DFT results

[r2SCAN+D3] monoclinic Ta3SeS8 in #11, (001) surface: surface energy per unit area = 0.26 J/m²
[DFT-r2SCAN] La4Al4Ge6Si12O13 in Immm, (105) surface (remark: may be polar): surface energy per unit area = 1.66 J/m²
[DFT-r2SCAN] wurtzite-kesterite Cu2ZnSiS4, (032) surface (remark: may be polar): surface energy per unit area = 0.48 J/m²
[r2SCAN+rVV10] tetragonal CsLiZn2Te3 in #131, (111) surface: surface energy per unit area = 0.29 J/m²
[DFT-r2SCAN] orthorhombic BaSnS3 in #62, (011) surface: surface energy per unit area = 0.40 J/m²
[DFT-r2SCAN] Ca3Mg6SnGeSi3 in P63, (10-13) surface (remark: may be polar): surface energy per unit area = 0.94 J/m²
[r2SCAN+rVV10] cubic Sc2Zn2O in #227, (111) surface (remark: perhaps lowered by a distortion): surface energy per unit area = 0.83 J/m²
[r2SCAN+rVV10] cubic RbGe in #218, (210) surface: surface energy per unit area = 0.34 J/m²